Crystal	Symmetry	Case	Functional	Result	measured
LiSbS2	P41212	-	r²SCAN+rVV10	density 3.90 g/cm³; cohesive energy 3.42 eV/atom	-
rhombohedral Ca2Pd3Sb	R-3m	-	DFT (PBEsol)	density 7.32 g/cm³; states at Fermi level 0.43 per eV per atom	-
Rh2CuH3	P-3m1	-	r2SCAN meta-GGA	density 9.57 g/cm³; energy above competing phases 45 meV/atom; cohesive energy 3.60 eV/atom; states at Fermi level 0.42 per eV per atom	-
orthorhombic LiBe2F5	Ccc2	-	r²SCAN+rVV10	density 2.11 g/cm³; energy above competing phases 27 meV/atom; cohesive energy 5.16 eV/atom	-
hexagonal lanthanum hydroxide	-	-	DFT (PBEsol)	density 4.56 g/cm³	density = 4.44 g/cm³
tetragonal lanthanum sesquicarbide (La2C3)	I4/mmm	-	r²SCAN+rVV10	density 6.22 g/cm³; energy above competing phases 58 meV/atom; cohesive energy 6.58 eV/atom; states at Fermi level 0.36 per eV per atom	La2C3 (Pu2C3 type, I-43d): density = 6.07 g/cm³ (X-ray)
tetragonal PdAg2Cd	P4/mmm	-	r2SCAN meta-GGA	density 10.57 g/cm³; energy above competing phases 23 meV/atom; cohesive energy 2.93 eV/atom; states at Fermi level 0.28 per eV per atom	-
orthorhombic CaSnAs	Pnma	-	r2SCAN meta-GGA	density 4.94 g/cm³; energy above competing phases 153 meV/atom; cohesive energy 3.45 eV/atom; states at Fermi level 0.27 per eV per atom	-
monoclinic Sr2CaC3S	P2_1	ISPIN = 1	r2SCAN meta-GGA	density 3.41 g/cm³	-
tetragonal KIr2P2	I4/mmm	-	DFT (PBEsol)	density 8.16 g/cm³; states at Fermi level 0.24 per eV per atom	-
ScNbGaC	P-3m1	-	r2SCAN meta-GGA	density 5.82 g/cm³; energy above competing phases 104 meV/atom; cohesive energy 5.84 eV/atom; states at Fermi level 0.35 per eV per atom	-
Rh4Sn7	I4mm	-	r2SCAN meta-GGA	density 9.22 g/cm³; energy above competing phases 118 meV/atom; cohesive energy 4.36 eV/atom; states at Fermi level 0.40 per eV per atom	-
monoclinic Ge4Te3I2	Cm	-	r²SCAN+D4	density 5.48 g/cm³	-
tetragonal Ba2PdO4	I4/mmm	-	r2SCAN meta-GGA	density 6.78 g/cm³; energy above competing phases 46 meV/atom; cohesive energy 4.77 eV/atom; states at Fermi level 0.53 per eV per atom	-
tetragonal Ca2Mg2Hg	I4/mmm	-	r2SCAN meta-GGA	density 3.62 g/cm³; energy above competing phases 245 meV/atom; cohesive energy 1.69 eV/atom; states at Fermi level 0.67 per eV per atom	-
LaIrC	P4/mmm	-	r²SCAN+rVV10	density 9.97 g/cm³; energy above competing phases 52 meV/atom; cohesive energy 7.01 eV/atom; states at Fermi level 0.37 per eV per atom	-
inverse perovskite Ba3PbO	-	-	r²SCAN+rVV10	density 6.50 g/cm³; energy above competing phases -66 meV/atom; cohesive energy 4.17 eV/atom; states at Fermi level 0.02 per eV per atom	-
Rb(AsF3)(BF4)	P213	-	r2SCAN meta-GGA	density 3.11 g/cm³; energy above competing phases 18 meV/atom; cohesive energy 4.44 eV/atom	-
hexagonal LaRu3Ge2	P6/mmm	-	r2SCAN meta-GGA	density 9.27 g/cm³; energy above competing phases 154 meV/atom; cohesive energy 5.56 eV/atom; states at Fermi level 0.62 per eV per atom	-
tetragonal SrLaOs2N4	P4/mmm	-	r2SCAN meta-GGA	density 9.49 g/cm³; energy above competing phases -14 meV/atom; cohesive energy 5.87 eV/atom; states at Fermi level 0.27 per eV per atom	-
cubic thallium magnesium chloride (TlMgCl3)	Pm-3m	-	r²SCAN+rVV10	density 4.61 g/cm³; energy above competing phases 13 meV/atom; cohesive energy 3.46 eV/atom	-
tetragonal Ni3Pd3SnTe2	I4mm	-	r2SCAN meta-GGA	density 9.25 g/cm³; energy above competing phases 60 meV/atom; cohesive energy 4.04 eV/atom; states at Fermi level 0.51 per eV per atom	-
orthorhombic Rb3CuSi4	Pmmn	-	r²SCAN+rVV10	density 2.99 g/cm³; energy above competing phases -10 meV/atom; cohesive energy 3.36 eV/atom	-
Ta4BC3	Cmcm	-	r²SCAN+rVV10	density 14.38 g/cm³; energy above competing phases 10 meV/atom; cohesive energy 8.60 eV/atom; states at Fermi level 0.26 per eV per atom	-